First-principles data

formula & space group & functional & lowest photon energy with direct absorption coefficient α_dir ≥ 1 μm⁻¹ [eV] & theoretical onset–gap separation (E_onset − E_gap) [eV] & lowest photon energy with direct absorption coefficient α_dir ≥ 10 μm⁻¹ [eV] & α_dir(589 nm) [per μm] & photovoltaic efficiency limit of a 0.5 μm film from direct optical transitions [%] \\
\hline
C10H15NO3 & P2_1, monoclinic & r2SCAN+rVV10 shifted to the HSE06 gap & 6.18 & 0.00 & 6.24 & 0.00 & 0.0 \\